compound & symmetry & system & theory & result \\
\hline
Ni$_5$Ta & Cmmm & (001)-plane biaxial strain: -2.25% & PET-OMat-S (machine-learned potential) & strain-induced change in total energy 11.07 meV atom⁻¹; ⟨σ$_∥$⟩ (tension positive) -7.013 GPa \\
TiCo2Ga & Fm-3m & +3% biaxial strain in the (001) plane & SevenNet-l3i5 (machine-learned potential) & strain-induced change in total energy 5.730 meV atom⁻¹; ⟨σ$_∥$⟩ (tension positive) 3.001 GPa \\
ZrMo2O8 & C2/m & +1.12% shear strain between [100] and [010] & rVV10 & strain-induced change in total energy 0.237 meV atom⁻¹; shear stress σ$_s$ 0.447 GPa \\
stannite CdCu$_2$Se$_4$Sn & I$\bar{4}$2m & under uniaxial strain of +1.5% in the [001] direction & r2SCAN+D3(BJ)+SOC & strain-induced change in total energy 0.619 meV atom⁻¹; axial stress under uniaxial loading (tensile positive) 0.561 GPa \\